{"formula": "SiH₂CH₃ on Si-terminated C54 TiSi₂(111) with preadsorbed C₆H₆ (1.7 nm⁻²)", "case": "1.82 nm² cell", "xc": "rev-vdW-DF2", "remark": "this method missed its lab check on clean surfaces; the clean surface's cell may differ in width", "change in adsorption energy from the clean surface (positive if weaker) [eV]": -0.03}
{"formula": "crystalline ZnSe (F-43m) containing 6.25 In_Zn impurities per hundred Zn sites (1.4×10²¹ cm⁻³)", "case": "periodic array of neutral dopants, at the undoped r2SCAN lattice, no spin-orbit coupling", "xc": "TASK on r2SCAN geometries", "remark": "not checked against measurements; its carriers are neither clearly free nor bound", "mean energy of the minority-spin In s level in the conduction band (above the valence band edge) [eV]": 3.29, "bottom of the minority-spin In s level in the conduction band (above the valence band edge) [eV]": 3.02, "top of the minority-spin In s level in the conduction band (above the valence band edge) [eV]": 3.37, "filling of the minority-spin In s level in the conduction band [%]": 0.0, "share on In of the minority-spin In s level in the conduction band [%]": 43}
{"formula": "rearranged form of fluorinated α-Al2O3(1-102), with terminal F and bridging F, after replacing 0.8 O per nm² by 2 F each", "case": "reaction O(surface) + 2 HF(g) → 2 F(surface) + H2O(g), 1.22 nm² cell", "xc": "HSE06//r2SCAN+rVV10", "remark": "not checked against measurements; a rebuilt layer, which a real surface needn't reach", "mean reaction energy (from zero up to this coverage) [eV]": -1.19}
{"formula": "GaN", "case": "Mn–Al complex (MnGa–AlGa), charge -1, spin 5/2, about C1 symmetry, nucleus: Ga with 4 N at 1.90 to 1.96 Å, 3.2 Å from the atom with the most spin", "xc": "DD-PBE0 on HSE06 geometries", "remark": "the isotropic part lacks core polarization", "isotropic ⁶⁹Ga hyperfine coupling a [MHz]": 8.96, "axial ⁶⁹Ga hyperfine coupling b (A∥ = a + 2b) [MHz]": 0.56}
{"formula": "Ge(111) terminated with one F per outermost Ge atom", "case": "etch step (*Ge)2GeF2 + Cl2(g) → (*Ge)GeClF2 + *GeCl (Cl2 breaking the Ge-Ge back bond; once the site has reacted with 1 F2), 1.25 nm² cell", "xc": "transition-state theory on RPBE//r2SCAN+rVV10", "remark": "r2SCAN+rVV10 missed its lab check on barriers; a lower path may exist; an adsorbed atom starts beneath the surface", "log10 of the rate of crossing the barrier in s⁻¹ (from the gas at 1 Torr, per free site, 25 °C)": -14.7, "log10 of the rate of crossing the barrier in s⁻¹ (from the gas at 1 Torr, per free site, 250 °C)": -7.3, "log10 of the rate of crossing the barrier in s⁻¹ (from the gas at 1 Torr, per free site, 600 °C)": -3.3}
{"formula": "amorphous oxide of In and Zn in the atomic ratio 1:2", "case": "O atom (neighbours Zn at 1.87 Å (which has 4 O), Zn at 2.05 Å (4 O), In at 2.12 Å (6 O), In at 2.13 Å (6 O); 3.88 Å from the defect) at an O vacancy holding one H (charge +1; as H on metal; the missing O was bonded to 5 Zn; nearest metals Zn at 1.9 Å, Zn at 2.0 Å, Zn at 2.1 Å, Zn at 2.4 Å and Zn at 2.5 Å)", "xc": "r2SCAN meta-GGA", "remark": "such values missed their lab check; a learned potential made the glass", "quadrupole coupling C_Q of ¹⁷O [MHz]": -1.27, "field-gradient asymmetry η": 0.59}
{"formula": "F at a Σ17(530)[001] STGB of bcc W", "case": "substituting for W 0.6 Å from the boundary plane, one solute atom per 0.88 nm²", "xc": "r2SCAN meta-GGA", "remark": "this method missed its lab check", "segregation energy from a substitutional site in bulk W (negative if bound) [eV]": -3.10}
{"formula": "vacuum-separated ZrO₂ (001) slab containing 6 cation layers and constructed from the monoclinic structure (space group P21/c)", "case": "2×1 cell, bare, doped with 1 Ge for Zr per 54 Å² cell, dopants in the second cation layer", "xc": "LDA on r2SCAN+rVV10 geometries", "remark": "not checked against measurements", "solution energy (taking up rutile GeO2 and giving off monoclinic ZrO2) [eV per Ge]": 0.479, "change on doping in the vacuum-level step (face near the dopants minus far face) [eV]": 0.12}
{"formula": "the first intermediate in the aqueous cleavage of the Si-Si bond of SiH-Si at a corner of a ten-atom cage cut from silicon and capped with H, as on a (111) face (a cluster model of silicon) by NH2O⁻", "case": "3 further explicit waters, etchant at 1 mol/L, associative path; at this point: adduct", "xc": "ωB97M-V/SMD//B3LYP-D4", "Si-Si Wiberg bond order (bond to the leaving group)": 0.93, "intrinsic atomic orbital charge on the central Si [e]": 0.39, "intrinsic atomic orbital charge on the leaving Si [e]": 0.19, "Si-O Wiberg bond order (new bond)": 0.39}
{"formula": "stibnite Sb2S3", "sg": "Pnma", "case": "Ba on Sb's site, on the 4c site with 6 S neighbours at a mean 2.84 Å", "xc": "r2SCAN+rVV10 with HSE06 band edges", "remark": "this method missed its lab check", "transition level above valence band (+1/-1) [eV]": 0.43, "transition level below conduction band (+1/-1) [eV]": 1.40}
{"formula": "amorphous Ga-Zn oxide (Ga:Zn = 1:2)", "case": "Zn atom (bonded to 4 O at 1.93 to 1.99 Å) (the lower in coupling of 2 such), defect-free, quenched sample 6", "xc": "LAK on r2SCAN geometries", "remark": "such values missed their lab check; a learned potential made the glass; the sign means little, as η is near 1", "quadrupole coupling C_Q of ⁶⁷Zn [MHz]": -13.2}
{"formula": "Re", "sg": "No. 194", "case": "unsupported nanowire of diameter 0.46 nm with its axis along [0001], made, 5 atoms per repeat, 300 K, current along the wire", "xc": "RPBE on rescaled r2SCAN geometries", "remark": "not checked against measurements; the relaxation wasn't fully converged; very sensitive to the Fermi level", "ballistic conductance (Fermi level shifted by -0.2 eV) [G₀]": 1.48, "ballistic conductance (Fermi level shifted by -0.1 eV) [G₀]": 0.766, "ballistic conductance (Fermi level shifted by +0.1 eV) [G₀]": 2.18, "ballistic conductance (Fermi level shifted by +0.2 eV) [G₀]": 3.21}
{"formula": "HF* dissociation to F* + H* on F-precovered (16.3 nm⁻²) Si-terminated NbSi₂(10-12)", "case": "1.53 nm² cell", "xc": "RPBE//rev-vdW-DF2", "remark": "the surface itself rearranges; the layer has a lower arrangement that the search missed; the barrier may be too high, as the path starts above the reactants' lowest state; the layer rearranges into a higher form than its reference, and a lower one may exist; may include a further rebuilding of the surface", "activation barrier from the adsorbed reactant [eV]": 1.67}
{"formula": "nitrided SiO₂ film on the polar 4H-SiC surfaces", "case": "Si atom (bonded to 2 O at 1.62 to 1.63 Å and 2 N at 1.67 to 1.92 Å; 2.5 Å from the defect's centre; 1.7 Å into the amorphous SiO2 from the interface at the Si face (0001) of 4H-SiC) at an O vacancy (charge +2; 3.9 Å into the amorphous SiO2 from the interface at the Si face (0001) of 4H-SiC) in a stack", "xc": "PBEsol ΔSCF on HSE06 geometries", "remark": "atoms' shifts narrowly missed their lab check; one small model of the interface; the frozen core made Si's shifts 12% too large in test molecules; includes this model's interface dipole; not converged with the cell's size", "core-level Si 2p binding-energy shift (relative to the mean line inside the 4H-SiC without the defect) [eV]": 3.19, "initial-state part of the Si 2p shift (relative to the mean line inside the 4H-SiC without the defect) [eV]": 2.48}
{"formula": "Bi grain-boundary diffusion in fcc Rh along the Σ5 (310)[001] symmetric tilt boundary", "xc": "RPBE", "remark": "the same calculation in r2SCAN missed its lab check; may depend on the cell's width", "migration barrier of the Bi interstitial or interstitialcy (along [001]) [eV]": 1.25, "migration barrier of the Bi interstitial or interstitialcy (along [1-30]) [eV]": 1.30}
{"formula": "Mo substituting for Al at the Σ3 (111)[1-10] symmetric tilt grain boundary in RhAl with the CsCl structure", "case": "one solute atom per 0.61 nm²", "xc": "RPBE", "remark": "not checked against measurements; the fracture surfaces are metastable", "Rice-Wang change in the work of separation per solute atom (negative if embrittling) (solute at its most stable site on either fracture surface) [eV]": -1.30}
{"formula": "4-layer stack of MoSi2N4 in AbBcBbA CaAbAaC AbBcBbA BcCaCcB stacking", "case": "sites lettered from the bottom, anions in capitals", "xc": "DFT-LDA", "remark": "not checked against measurements; the LDA lacks long-range dispersion", "interlayer binding energy (per interface) [meV/Å²]": 9.08}
{"formula": "reactant adduct in the vapor-phase protolysis step WO(NH₂)F₃ + NH₃ → WO(NH₂)₂F₂ + HF", "case": "singlet", "xc": "ωB97M-V//ωB97X-D3(BJ)", "remark": "not checked against measurements", "enthalpy at 298 K relative to the separated reactants [kJ/mol]": -95.1}
{"formula": "the gas-phase oxidative addition WCp2 + N2H4 → W(NH2)2Cp2", "xc": "PW6B95-D3(BJ) on a saddle from the learned potential OrbMol-v2", "remark": "not checked against measurements; DFT didn't confirm this saddle; strong spin-orbit coupling is left out", "transition-state electronic energy relative to the separated reactants (singlet path) [kJ/mol]": 147.5, "transition-state electronic energy relative to the separated reactants (triplet path) [kJ/mol]": 170.5}
{"formula": "α-cristobalite SiO2(101) with 4.9 single silanols per nm²", "case": "band of the rock of CH3 bonded to C (mixed with the C-C stretch of CH3 bonded to C; the 3rd highest in wavenumber of 3 such; 2 modes per cell) at the reacting site after the step O-SiMe3* + AlMe2(OiPr) → O-AlMe(OiPr)* + SiMe4 (earlier: SiMe3(NMe2) binds at O-H and loses NMe2 as HNMe2), 1.6 nm² cell", "xc": "r2SCAN+rVV10", "remark": "such values missed their lab check in r2SCAN+rVV10; the product may have lower forms", "harmonic wavenumber (intensity-weighted mean) [cm-1]": 929, "harmonic wavenumber with D in place of H [cm-1]": 713}
{"formula": "acetylacetone (enol) adsorbed on bare rutile GeO2(110)", "case": "coverage 0.93 per nm², intact", "xc": "r2SCAN+rVV10", "remark": "at best metastable, as a reacted form is lower in r2SCAN+rVV10", "deformation energy of the surface [eV]": 0.49, "deformation energy of the adsorbate [eV]": 0.23, "interaction energy of the deformed adsorbate and surface [eV]": -2.60, "nonlocal dispersion term of the adsorption energy [eV]": -0.59}
{"formula": "lone Co adatom on the Pt-alloyed Mo(110) surface, with Pt in 25% of top-layer sites", "xc": "r2SCAN+rVV10", "remark": "not checked against measurements; functionals disagree on its spin; the added element's arrangement is assumed", "hopping diffusion barrier in the easiest direction [eV]": 0.652, "barrier for exchange with a surface atom [eV]": 0.913}
{"formula": "4H-SiC", "case": "H–vacancy complex (Hᵢ–V_Si), on the quasi-cubic site of Si, net spin 1 μB at charge -2 and 0 μB at charge -3", "xc": "HISS", "remark": "such values missed their lab check", "relaxation energy (charge -2, from the geometry of charge -3) [eV]": 0.46, "Huang Rhys factor (charge -2, from the geometry of charge -3)": 6.1, "effective phonon energy (charge -2, along the -2/-3 configuration coordinate) [meV]": 69, "relaxation energy (charge -3, from the geometry of charge -2) [eV]": 0.48, "Huang Rhys factor (charge -3, from the geometry of charge -2)": 6.1, "effective phonon energy (charge -3, along the -2/-3 configuration coordinate) [meV]": 73}
{"formula": "Ta₄N₃", "sg": "No. 139", "case": "interstitial In (Inᵢ) diffusion, vacancy-ordered rock-salt structure", "xc": "RPBE on r2SCAN geometries", "remark": "not checked against measurements", "migration barrier (within the (001) plane) [eV]": 3.08, "upper bound on the migration barrier (in all three dimensions) [eV]": 3.38, "solution energy at the highest saddle (against bulk In) [eV]": 11.74}
{"formula": "oxidative attack of Br₂ on the Cd–S bond of the Cd(OH)(H₂O)₂–SH cluster model of CdS in water", "case": "3 further explicit waters, etchant at 1 mol/L, multistep oxidation", "xc": "ωB97M-V/SMD//B3LYP-D4", "remark": "this method missed its lab check; no saddle was found, so a constrained structure stands in for it; includes the metal's uptake of water; the metal may hold too few waters", "electronic energy of the first transition state relative to the separated reactants (S-Br forms) [kJ/mol]": -71.5}
{"formula": "substitutional Pd at the Ni site 1.6 Å below the Ni/Si-terminated NiSi(010) surface", "case": "axes b < a < c", "xc": "BEEF-vdW on rescaled rev-vdW-DF2 geometries", "remark": "the same calculation in rev-vdW-DF2 missed its lab check on pure metals", "substitution energy (Pd taken from solid Pd, Ni returned to ferromagnetic solid Ni) [eV]": 0.34, "segregation energy (from the like site 5.0 Å deep, negative if this site is favored) [eV]": 0.01}
{"formula": "hydroxylated anatase TiO₂(001) surface (4.7 terminal OH/nm²)", "case": "C atom (in C8H19O3Ti; bonded to 3 H and C; one of 6 alike) of the adsorbed product of the step O-Ti(OtBu)3* + H2O → O-Ti(OH)(OtBu)2* + tBuOH (earlier: Ti(OtBu)4 binds at O-H and loses OtBu as tBuOH), coverage 0.78 per nm²", "xc": "r2SCAN+rVV10", "remark": "the real surface's full reconstruction is left out; the product may have lower forms", "bond length C-H [Å]": 1.09, "bond length C-C [Å]": 1.52, "height above the adsorbate-free surface's top heavy atom [Å]": 3.9}
{"formula": "amorphous In-Ga oxide (In:Ga = 3:1)", "case": "O atom (of a hydroxyl; neighbours Ga at 2.11 Å (which has 6 O), In at 2.27 Å (6 O), In at 2.57 Å (6 O); H at 0.974 Å; 0.97 Å from the defect) at interstitial H (charge +1; as a hydroxyl; nearest metals Ga at 2.4 Å, In at 2.6 Å, In at 2.7 Å, In at 2.8 Å and In at 3.1 Å)", "xc": "r2SCAN ΔSCF", "remark": "a learned potential made the glass; without the cell's charged background, about 0.2 eV higher per unit of positive charge", "core-level O 1s binding-energy shift (relative to its element's mean in the defect-free film) [eV]": 1.14}
{"formula": "Hf₀.₅Zr₀.₅O₂(001) thin-film capacitor (monoclinic P21/c phase, Rh(110) electrodes, short-circuited)", "case": "8 cation planes thick, ordered alloy, clamped to the polar phase's lattice, twofold axis a along the polar phase's long axis, fcc Rh strained to fit the film, abrupt single-domain model", "xc": "PBEsol on r2SCAN+rVV10 geometries", "remark": "not checked against measurements", "out-of-plane electric field in the film (magnitude) [MV/cm]": 0.2}
{"formula": "SiH3 adsorbed on Co/Si-terminated CoSi(100) precovered with 4.3 PF3 per nm²", "case": "1.17 nm² cell", "xc": "RPBE//rev-vdW-DF2", "remark": "the same calculation in rev-vdW-DF2 missed its lab check on clean surfaces", "formation energy (against SiH4(g) and H2(g)) [eV]": -0.03, "change in adsorption energy from the clean surface (positive if weaker) [eV]": 0.62}
{"formula": "BOC(CH₃)(CHC(CH₃)(O))* → acac* + B* on the Ir(100) surface", "case": "acac: acetylacetonate", "xc": "RPBE//rev-vdW-DF2", "remark": "the barrier may be too low, as DFT didn't follow the whole path", "activation barrier from the adsorbed reactant [eV]": 0.98}
{"formula": "sinoite (Si₂N₂O)", "case": "O–B complex (ON–BSi), charge -1, spin 1/2, about C1 symmetry, nucleus: O with 2 Si at 1.62 to 1.63 Å, part of the defect, 2.8 Å from the atom with the most spin", "xc": "r2SCAN on HSE06 geometries", "remark": "this charge is never the stable one; in a test radical the isotropic part was over 25% off the all-electron value", "isotropic ¹⁷O hyperfine coupling a [MHz]": -0.05, "axial ¹⁷O hyperfine coupling b (A∥ = a + 2b) [MHz]": -0.23}